Calculated properties

* samarium gallium oxide Sm$_{3}$GaO$_{6}$ [Cmc2$_{1}$, No. 36], (110) slab: r²SCAN (remark: 4f levels left out) semilocal EA 1.06 eV, VBM depth below vacuum (semi-local functional) 5.37 eV
* Pb3(AsO4)2 [P21/c], (100) surface: r²SCAN semilocal EA 1.92 eV, VBM depth below vacuum (semi-local functional) 5.85 eV
* iridium germanide Ir$_{4}$Ge$_{5}$ [P$\bar{4}$c2, No. 116], (112) slab: r2SCAN+rVV10 semilocal EA 4.35 eV, VBM depth below vacuum (semi-local functional) 4.57 eV
* stibnite Sb2S3 [Pnma], (100) surface: r2SCAN+rVV10 semilocal EA 4.13 eV, VBM depth below vacuum (semi-local functional) 5.60 eV
* chalcopyrite ZnSiAs2 [I-42d], (110) surface: r2SCAN+rVV10 semilocal EA 3.85 eV, VBM depth below vacuum (semi-local functional) 5.20 eV
* BaLaCuS3 [Pnma], (100) surface: r2SCAN+rVV10 (remark: about 0.5 eV more on a face of like energy) semilocal EA 3.14 eV, VBM depth below vacuum (semi-local functional) 4.36 eV
* double perovskite La$_{2}$NiTiO$_{6}$(010) slab: r2SCAN+U+rVV10 semilocal EA 2.68 eV, VBM depth below vacuum (semi-local functional) 6.17 eV
* 1T-hafnium disulfide(0001) slab: r2SCAN+rVV10 semilocal EA 5.20 eV, VBM depth below vacuum (semi-local functional) 6.44 eV